Calculated properties

Within rVV10, an isolated sheet of ClErH [R-3m] (2 layers) is found to have an average DOS within approximately ±0.2 eV of the Fermi level of 2.435 states/eV per atom, a spin polarization ratio near the Fermi energy of -93.78 % and a largest local magnetic moment (spin contribution) of 2.540 Bohr magnetons.

the O4TiW (110) surface [I4_1md] (9.5 Å film) was studied in r²SCAN, where its average DOS within approximately ±0.2 eV of the Fermi level equals 0.471 states/eV per atom.

the orthorhombic nickel germanide (001) surface (5.7 Å film) was studied in LDA, where its average DOS within approximately ±0.2 eV of the Fermi level equals 0.548 states/eV per atom.

The (010) surface of Mg2ZnSi [Amm2] (11.7 Å film) was studied in MS-PBEl, where its average DOS within approximately ±0.2 eV of the Fermi level equals 0.343 states/eV per atom.

Within HSE06, the Ag8MgSn2 (100) surface [C2/m] (14.6 Å film) is found to have an average DOS within approximately ±0.2 eV of the Fermi level of 0.244 states/eV per atom.

the AuPtW (100) surface [P4/nmm] (4.2 Å film) was studied in BLYP (remark: doubtful), where its average DOS within approximately ±0.2 eV of the Fermi level equals 0.757 states/eV per atom.

Within HSE06, the Al3Cu7 (100) surface [C2/m] (6.4 Å film) (remark: doubtful) is found to have an average DOS within approximately ±0.2 eV of the Fermi level of 0.327 states/eV per atom.

The (110) surface of Ca2LaCu [P4mm] (7.6 Å film) was studied in HISS+SOC, where its average DOS within approximately ±0.2 eV of the Fermi level equals 0.877 states/eV per atom.